Computed values

When IrPS [P213] (+2.4% uniaxial strain along [001]) is calculated with evGW0@r2SCAN, the theoretical E_gap is 2.3 eV.

We ran PET-OMAD-S+D3(BJ) (machine-learned potential) on In2P2S2TeSe5 [P1] and found that its ΔEf is -0.2 eV per atom.

When Ga3PNSb [Cm] is calculated with SevenNet-0 (machine-learned potential), the atomic volume is 20 Å³/atom.

We ran HSE on ScInOSe2 [P4/nmm] and found that its average DOS within approximately ±0.2 eV of the Fermi level is 0.223 states/eV per atom, its arithmetic mean of the Voigt and Reuss shear moduli is 21.02 GPa, its Hill-averaged Young's modulus is 52.98 GPa, its Poisson's ratio from the Hill-averaged bulk and shear moduli is 0.261, its aggregate compressional wave velocity VP is 3.482 km/s and its transverse sound velocity vt of the polycrystalline aggregate is 1.981 km/s.

We ran r2SCAN+SOC on MnSnF6 [Fm-3m] (remark: not the ground state) and found that its magnetization M is 0.6 μB/atom.

We ran optPBE-vdW on Bi3AsSe3Te3 [R3m] and found that its directionally averaged hole effective mass (harmonic mean) is 0.244 m_0.

We ran GGA-PBEsol on Sc2InAlN4 [P2/m] and found that its bulk modulus B is 212 GPa.

When Al4PAs3 [P-4m2] is calculated with GGA-PBEsol, the static relative permittivity is 11.

We ran r²SCAN on BaHfP2O8 [P-3m1] (+1.5% biaxial strain in the (0001) plane) and found that its perpendicular strain ε⊥ along the (0001) normal is -1.056 %.

When Pd3Ge [Pm-3m] is calculated with revTPSS, the average DOS within approximately ±0.2 eV of the Fermi level is 0.292 states/eV per atom and the mean Fermi velocity ⟨vF⟩ is 2.222 10⁵ m/s.

When CaN2Cl2 [C2/m] is calculated with rVV10, the ΔEf is -1.6 eV per atom.

When RuAl5 [I4/mcm] is calculated with r²SCAN, the ρph(300 K) in the ab plane is 52.38 μΩ-cm, the c-axis electron-phonon resistivity at 300 K is 50.58 μΩ-cm, the dimensionless electron–phonon coupling λel-ph is 0.596 and the electron mean free path λ (300 K) is 3.795 nm.

We ran r2SCAN+rVV10 on NbSnO4 [P213] and found that its atomic volume is 14 Å³/atom.

We ran SOGGA on Cu3Sc3SeS5 [P31m] (remark: doubtful: it relaxed to a cell whose proportions differ from the given one's by over 8%) and found that its theoretical E_gap is 0.5 eV.

When TaNbW2C2 [P3m1] is calculated with DFT-LDA, the theoretical E_gap is 0.0 eV.

When CoAlSb [F-43m] is calculated with optPBE-vdW, the average DOS within approximately ±0.2 eV of the Fermi level is 0.525 states/eV per atom, the mean Fermi velocity ⟨vF⟩ is 5.695 10⁵ m/s, the arithmetic mean of the Voigt and Reuss shear moduli is 50.81 GPa, the Hill-averaged Young's modulus is 131.9 GPa, the c11 is 175.8 GPa and the c12 is 74.98 GPa.

When SrCaSc4O8 [F-43m] (+2.25% biaxial strain in the (110) plane, other dimensions held) is calculated with rigid-ion Morse (force field) (remark: without LO-TO splitting), the highest optical phonon frequency at Γ is 750 1/cm.

When WPt5 [P-62m] (at 1.5 GPa) is calculated with GGA-PBEsol, the average DOS within approximately ±0.2 eV of the Fermi level is 1.074 states/eV per atom.

We ran r²SCAN on InGaSTe2 [Cc] (-1.5% biaxial strain in the (001) plane, other dimensions held) and found that its average nearest-neighbor distance ⟨dNN⟩ is 2.428 Å, its min. Te–1NN distance is 2.637 Å and its longest Te–X distance (X = first-shell neighbor) is 2.848 Å.

We ran GGA-PBEsol on Nb3TiC4 [Cmmm] (remark: without LO-TO splitting) and found that its highest optical phonon frequency at Γ is 705 1/cm.

Experiment gives RuSi (cubic) a density of 8.246 g/cm³. When ruthenium monosilicide [C2/m] is calculated with GGA-PBEsol, the mass density is 7.373 g/cm3, the average nearest-neighbor distance ⟨dNN⟩ is 2.357 Å, the lattice constant a is 7.028 Å, the lattice parameter b is 4.080 Å, the cell parameter along the c axis is 4.680 Å and the ∠(a, c) of the conventional cell is 119.9 deg.

When VPd3 [Pm-3m] (+2.4% biaxial strain in the (111) plane) is calculated with GGA-PBEsol (remark: not the ground state), the average DOS within approximately ±0.2 eV of the Fermi level is 1.187 states/eV per atom, the mean Fermi velocity ⟨vF⟩ is 2.137 10⁵ m/s, the spin polarisation in the vicinity of the Fermi level is 88.62 %, the largest on-site spin moment is 1.365 Bohr magnetons, the elastic strain energy is 19.57 meV per atom and the mean in-plane normal stress in the tension-positive convention is 8.677 GPa.

When V2Ni5Pd [I4/mmm] is calculated with r²SCAN, the mass density is 8.944 g/cm3, the average nearest-neighbor distance ⟨dNN⟩ is 2.539 Å, the lattice constant a is 5.108 Å, the cell parameter along the c axis is 7.141 Å, the Pd–neighbour distance averaged over the 12 closest atoms is 2.544 Å and the Ni–neighbour distance averaged over the 12 closest atoms is 2.544 Å.

When LuInGa2N4 [P3m1] is calculated with r²SCAN, the ΔEf is -0.7 eV per atom.